Formula; Case; experimental value; Method; Remark; Result
film of AlB2-type ThNi₂ (10-10) on half-Heusler NbFeSb (110); -; -; r2SCAN+rVV10; this method failed a lab check: work of separation; work of separation W_sep 3.88 J/m2
cubic AlAs (110)/cubic Ge (110) interface; -; the interface of Ge with AlAs: conduction band offset = 0.55 eV (AlAs's edge is the higher, 300 K); r2SCAN+rVV10 with HSE06 band edges; this method missed its lab check; conduction-band offset (AlAs minus Ge) 0.02 eV
film of MoOs on a-HfO₂; -; -; r²SCAN; "a learned potential made the glass; this method failed a lab check: effective work function on HfO₂"; Φ_m,eff 4.027 eV
4H-SiC(0001) contacted by Ti(0001), with chlorine in an interstitial site at the interface; 3.05×10¹⁴ per cm²; -; r²SCAN; "the contact is strongly strained; a lone dopant may differ; an idealized interface; this method failed its lab check on Si and Ge"; "E(interstitial, bulk 4H-SiC) − E(main interface site) 10.21 eV; interstitial site energy at the interface, referenced to the main interface site 0.00 eV; energy difference, interstitial in the Ti interior minus principal interface site 0.21 eV"
substitutional Zn on the Al, Ga or In site at the In₀.₅Al₀.₅As/In₀.₅Ga₀.₅As(001) heterointerface; 0.72×10¹⁴ per cm²; -; r²SCAN; -; "E(solute at interface) − E(solute in bulk In₀.₅Ga₀.₅As) 0.03 eV; E(solute at interface) − E(solute in bulk In₀.₅Al₀.₅As) -0.16 eV"
film of cubic YSb (100) on orthorhombic Cu₃Sn (021); -; -; r2SCAN+rVV10; -; "work of separation W_sep 1.37 J/m2; shortest distance across the interface 2.58 Å; Φ(YSb) − Φ(Cu₃Sn) -0.47 eV"
film of Al₃Hf on a-ZrO₂; -; -; r²SCAN; "a learned potential made the glass; this method failed a lab check: effective work function on HfO₂"; Φ_m,eff 3.685 eV
Zr₅Ge₃ contact to GaN (000-1); -; -; r²SCAN; -; interfacial energy σ 0.95 J/m2
P in place of As at the interface of TiN(001) on In0.5Ga0.5As(001); 1.44×10¹⁴ per cm²; -; HSE06; "an idealized interface; the same calculation in r2SCAN failed its lab check on Si and Ge"; E(solute at interface) − E(solute in bulk In₀.₅Ga₀.₅As) -0.10 eV
Cmcm CaAg(010) on P-6m2 MoP(10-11); -; -; r2SCAN+rVV10; -; "work of separation W_sep 2.12 J/m2; shortest distance across the interface 2.71 Å; Φ(CaAg) − Φ(MoP) -1.52 eV"
Ti₂N contact to CdTe (001); -; -; r2SCAN with HSE06 band edges; this method failed its lab check; "E_c − E_F at the interface -0.08 eV; E_F − E_v at the interface 1.33 eV"
Fd-3m Bi2Ir2O7(100) on P21/c La2SiO5(100); -; -; r2SCAN+rVV10; -; "shortest distance across the interface 2.18 Å; interfacial dipole energy 1.25 eV"
film of orthorhombic Co₂Si (001) on trirutile Bi₂MgO₆ (101); -; -; r2SCAN+rVV10; -; "shortest distance across the interface 1.65 Å; interfacial dipole energy -1.59 eV"
a-ZrO₂/In₂AsP gate stack; -; -; r²SCAN; "a learned potential made the glass; this method failed its lab check"; "density of the dielectric 5.262 g/cm³; electronic dielectric constant of the gate insulator 4.525"
bilayer with In2Se3-oct on top of GaTe; -; -; r2SCAN+rVV10 with HSE06 band edges; -; conduction-band offset (In₂Se₃-oct minus GaTe) -1.509 eV
Cu host with Ta solute; -; -; r²SCAN; -; "stacking-fault energy slope -0.376 mJ/m² per at.%; pure-metal stacking-fault energy 51.074 mJ/m²; lattice volume expansion per solute atom 7.861 Å3"
La5Si3 on In2AsP(001); -; -; r²SCAN; -; interfacial energy σ -2.30 J/m2
film of cubic InP (100) on hexagonal YCuO₂ (11-20); -; -; r2SCAN+rVV10; -; "work of separation W_sep 1.13 J/m2; shortest distance across the interface 2.17 Å; interfacial dipole energy 1.44 eV"
a-B₀.₇In₀.₃O₁.₅/GaN gate stack; -; -; r2SCAN with hybrid band edges; a learned potential made the glass; valence band discontinuity (barrier for holes) 2.043 eV
film of orthorhombic ScAlN₂ (010) [wurtzite (10-10)] on tetragonal Zr₃GeO₈ (001); -; -; r2SCAN+rVV10; -; "work of separation W_sep 2.07 J/m2; shortest distance across the interface 2.05 Å; interfacial dipole energy -2.06 eV"
film of rhombohedral CaCO₃ (0001) on cubic Xe (111); -; -; r2SCAN+rVV10; -; "work of separation W_sep 0.13 J/m2; shortest distance across the interface 3.46 Å; interfacial dipole energy 0.24 eV"
Cu (111) coating on Y₂SiO₅ (001) (X2 oxyorthosilicate type); -; -; r2SCAN+rVV10; -; interlayer distance at the interface 2.15 Å
film of monoclinic NbSb₂ (20-1) on monoclinic HfZrO₄ (001) [ferroelectric hafnia (100)]; -; -; r2SCAN+rVV10; this method failed a lab check: work of separation; work of separation W_sep 0.86 J/m2
amorphous SiO₂/largely crystalline HfO₂ with a mixed oxide layer of 75% W and 25% Rb; -; -; r2SCAN with HSE06's opening; a learned potential made the glass; calculated bandgap (slab calculation) 3.682 eV